Simulation summary

baddeleyite-type hafnium(IV) oxide, nearest-neighbor S_O–N_O pair / r2SCAN (remark: N_O–S_O(+5) may not be converged; the host may rearrange around N_O(+3); a level of N_O–S_O may be missing) / complex binding energy for (N_O–S_O) (q = +5) from N_O (q = +3) + S_O (q = +2) (> 0 is attractive) 2.18 eV